Formula	Space group	System	Theory	Remark	Result
wurtzite AlN with Sr on 8.33% of the cation sites and Zr on 8.33% of the cation sites	-	stress-free, one quasi-random Al40Sr4Zr4N48 cell	r2SCAN meta-GGA	-	longitudinal sound speed along c at open circuit 9.19 km/s
dimolybdenum nitride	I41/amd	interstitial ruthenium (Ru_i) diffusion	HSE06 on r2SCAN geometries	not checked against measurements; the host's order may not be its lowest; the perfect host can distort, which makes this less sure; a lower, rearranged form of the interstitial may be missing; a lower, disordered structure isn't counted; a hybrid on so coarse a k-mesh is unreliable in a metal	migration barrier (in all three dimensions) 1.24 eV
antipolar orthorhombic (Pbca) HfO2 with Zr on 25% of the cation sites, with the dopants filling adjacent cation planes in turn, normal to the polar phase's a axis	-	supercell of Hf24Zr8O64, σ_ij = 0 for all components	r2SCAN meta-GGA	not checked against measurements	energy relative to the polar Pca21 phase -14.6 meV per formula unit
ZB gallium arsenide	-	carbon–vacancy defect pair (C_As–Vac_As), charge 0, atom: C with 4 Ga at 1.98 to 2.07 Å, part of the defect	PBEsol ΔSCF on r2SCAN geometries	such values missed their lab check; one k-point can split like atoms by about 0.3 eV	core-level C 1s binding-energy shift (relative to C on As's site at charge -1) 0.32 eV
the reaction AlH(CH3)2F* + TaF4* → Al(CH3)2F* + TaHF4* on Al-terminated Al3Ta(110)	-	-	optB88-vdW//rev-vdW-DF2	the same calculation in rev-vdW-DF2 missed its lab check; no saddle, as the path falls straight to the products	energy of the proposed path's top above the separately adsorbed reactants 0.48 eV
amorphous In-Ga-Zn-O (In:Ga:Zn = 1:3:6)	-	O atom (neighbours Ga at 1.84 Å (which has 4 O), Ga at 1.87 Å (5 O), Zn at 1.92 Å (4 O)), no defects, quench #4, broadening = 1 eV, energy calibrated to expt. ZnO peak	r2SCAN with half a core hole	such values missed their lab check; a learned potential made the glass	onset of the O K-edge absorption (where the cross-section reaches 0.25 Mb) 532.68 eV; centroid of the O K-edge absorption (over 528 to 548 eV) 539.15 eV; peak energy of the O K-edge absorption (the only peak) 537.8 eV
S occupying a Ni site at the coincidence-site-lattice Σ5 (310)[001] symmetric tilt boundary in fluorite NiSi2	-	solute coverage of one atom per 0.92 nm²	DFT (PBEsol)	not checked against measurements; the fracture surfaces are metastable; the cut leaves faces that lie above the crystal's plain ones	Rice-Wang change in the work of separation per solute atom (negative if embrittling) (solute left where the cleavage finds it) 0.56 eV
amorphous SiO2 with 4.1 OH per nm²	-	reaction O-H* + Ru(cymene)(chd) → O-Ru(cymene)(chd·H)* (Ru(cymene)(chd) = (1,3-cyclohexadiene)(p-cymene)ruthenium) at a full inhibitor layer of bis(dimethylamino)dimethylsilane (bound by SiMe2(NMe2)2 + H* → SiC4H12N* + C2H7N; 2.1 per nm²), less one molecule per cell,, 1.45 nm² cell	r2SCAN+rVV10	one patch of a glass that a learned potential made; the reference layer relaxed to a lower form; the slab has a lower form	reacting H-C distance at the transition state 1.36 Å; reacting Ru-O distance at the transition state 3.38 Å; reacting O-H distance at the transition state 1.44 Å; reacting Ru-C distance at the transition state 2.29 Å